Computed values

PBEsol run on hexagonal Al2Ni4YZr in P-6m2, in the unit cell of ScZrNi4Al2 finished: resistivity at 300 K = 20.9 μΩ cm
PBEsol run on Ca2PdGe in Amm2 finished: resistivity at 300 K = 39.6 μΩ cm
r2SCAN run on rhombohedral Al2Mo3Nb3 in R32 (remark: doubtful) finished: resistivity at 300 K = 119.8 μΩ cm
r2SCAN run on orthorhombic Pd2W in Immm (remark: doubtful) finished: resistivity at 300 K = 17.2 μΩ cm
PBEsol run on rhombohedral Hf2InN in R3m finished: resistivity at 300 K = 23.0 μΩ cm
PBEsol run on tetragonal CuMoRh2 in I4/mmm finished: resistivity at 300 K = 12.2 μΩ cm
PBEsol run on V2Mo in Fmmm finished: resistivity at 300 K = 10.2 μΩ cm
PBEsol run on W5Mo3 in P4/mmm finished: resistivity at 300 K = 5.5 μΩ cm
PBEsol run on orthorhombic C4Ta2VW in Amm2 finished: resistivity at 300 K = 64.5 μΩ cm
PBEsol run on rhombohedral Ta3V2 in R-3m finished: resistivity at 300 K = 28.3 μΩ cm
r2SCAN run on rhombohedral GeNTi2 in R-3m finished: resistivity at 300 K = 30.1 μΩ cm
r2SCAN run on orthorhombic La3S4Sc in Cmmm finished: resistivity at 300 K = 30.0 μΩ cm
r2SCAN run on MgSc2In in Pmmm finished: resistivity at 300 K = 28.0 μΩ cm
r2SCAN run on TiCoGe2Si2 in R3m finished: resistivity at 300 K = 24.1 μΩ cm
PBEsol run on hexagonal IrPtTi in P63/mmc finished: resistivity at 300 K = 37.1 μΩ cm
PBEsol run on orthorhombic AgAl2Cu in Cmme, in the unit cell of IrCuAl2 finished: resistivity at 300 K = 10.9 μΩ cm
r2SCAN run on hexagonal GeNbNi6 in P-6m2 finished: resistivity at 300 K = 19.8 μΩ cm
PBEsol run on β-P2W finished: resistivity at 300 K = 35.8 μΩ cm
PBEsol run on trigonal Ta4Ti3W2 in P-3m1, in the unit cell of Ta4W2Mo3 finished: resistivity at 300 K = 38.9 μΩ cm
PBEsol run on tetragonal Pt5ScSi in P4/mmm finished: resistivity at 300 K = 11.3 μΩ cm
PBEsol run on La2P in I41/amd finished: resistivity at 300 K = 57.2 μΩ cm
r2SCAN run on Ru2RhNiAl4 in Pmm2, -3% uniaxial strain along [100] finished: resistivity at 300 K = 4.9 μΩ cm
PBEsol run on Sr2Si3Ge in Pmm2 finished: resistivity at 300 K = 40.9 μΩ cm
r2SCAN run on orthorhombic Al3Ru3W2 in Amm2 (remark: doubtful) finished: resistivity at 300 K = 113.8 μΩ cm
r2SCAN run on triclinic RuW in P-1 finished: resistivity at 300 K = 19.8 μΩ cm
PBEsol run on hexagonal AlC2Ta2Ti in P63/mmc, in the unit cell of TiMo2AlC2 finished: resistivity at 300 K = 16.8 μΩ cm
r2SCAN run on orthorhombic Ca2CuSi in Amm2, in the unit cell of Ca2IrSi finished: resistivity at 300 K = 43.7 μΩ cm
r2SCAN run on HfTaAl2 in Cmmm, on the lattice of TiTaAl2 finished: resistivity at 300 K = 14.2 μΩ cm
r2SCAN run on tetragonal AlIn2MgSr in I-4m2 finished: resistivity at 300 K = 15.9 μΩ cm
r2SCAN run on hexagonal AsPd2Te in P-6m2 finished: resistivity at 300 K = 37.7 μΩ cm
r2SCAN run on orthorhombic CSiW2 in Imm2 finished: resistivity at 300 K = 30.1 μΩ cm
r2SCAN run on trigonal Au2LaSb2Sr in P-3m1 finished: resistivity at 300 K = 177.2 μΩ cm